Computed values

compound; system; theory; remark; ⁷¹Ga QCC (C_Q) [MHz]
amorphous InGaZnO4 (cooled at 270 K/ps); "Ga atom (bonded to 4 O; 3.67 Å from the defect) at interstitial H (charge -1; as a hydroxyl; nearest metals Ga at 2.4 Å, In at 2.6 Å, In at 2.6 Å, Zn at 3.0 Å and Ga at 3.2 Å)"; LAK on r2SCAN geometries; "such values missed their lab check; a learned potential made the glass; it may ionize in a larger cell; metals trap two of the electrons, and in HSE06 such forms are almost never as stable as charge +1; includes a lasting rearrangement of the glass"; -10.0
amorphous Ga2O3 (a-Ga2O3); Ga atom (bonded to 5 O at 1.88 to 2.05 Å) (the lower in coupling of 2 such), quenched sample no. 3, free of defects; r2SCAN with semicore states; "such values missed their lab check; a learned potential made the glass"; -14.6